Compound; Symmetry; System; Functional; Remark; Result
Ga-Zn-O in the amorphous phase (Ga:Zn at. ratio 2:1); -; "Ga atom (with a share of the trapped electrons; neighbours O at 1.87, 1.92 and 1.98 Å; nearest metal Ga at 2.56 Å; 1.45 Å from the defect) at an O vacancy (charge 0; the missing O was bonded to 2 Ga and 1 Zn; nearest metals Ga at 1.4 Å, Ga at 1.6 Å, Zn at 2.4 Å, Ga at 3.1 Å and Ga at 3.3 Å)"; r²SCAN ΔSCF; "not checked against measurements; a learned potential made the glass"; core-level Ga 2p binding-energy shift (relative to its element's mean in the defect-free film) -0.15 eV
amorphous phase of In-Ga-Zn-O with 10:1:1 cation stoichiometry; -; "O atom (bonded to 3 In and 1 Ga; 3.73 Å from the defect) at an O vacancy (charge +2; the missing O was bonded to 4 In; nearest metals In at 2.1 Å, In at 2.4 Å, In at 2.4 Å, In at 2.7 Å and In at 3.6 Å)"; r2SCAN meta-GGA; "not checked against measurements; a learned potential made the glass; without the cell's charged background, about 0.2 eV higher per unit of positive charge; with the core hole its sign may differ"; "initial-state O 1s binding-energy shift (relative to its element's mean in the defect-free film) -0.04 eV; initial-state O 1s binding-energy shift (relative to the same atom without the defect) 0.01 eV"
elemental silicon; Fd-3m, No. 227; Au interstitial at the (111) intrinsic stacking fault, net charge +1, measured from its minimum-energy position in the bulk; r²SCAN (VASP); not checked against measurements; "site energy (0.0 Å from the fault's middle, beside 6 Si) -0.310 eV; site energy (1.6 Å from the fault's middle, beside 6 Si, the lower of its 2 distinct values) -0.038 eV; site energy (1.6 Å from the fault's middle, beside 6 Si, the higher of its 2 distinct values) 0.042 eV; site energy (3.0 Å from the fault's middle, beside 6 Si) -0.138 eV; site energy (4.4 Å from the fault's middle, beside 10 Si) 0.152 eV; site energy (4.7 Å from the fault's middle, beside 6 Si) -0.020 eV"
non-crystalline Si4O5N2; -; reaction Si-O + HBr → Si-Br + H-O of one molecule with one Si-O bond, lowest value found among bonds of this type; rev-vdW-DF2 on r²SCAN+rVV10 geometries; "the same calculation in r2SCAN+rVV10 missed its lab check on reaction energies; a learned potential made the glass"; reaction energy (from the free gas and the empty glass, negative if favourable) -0.43 eV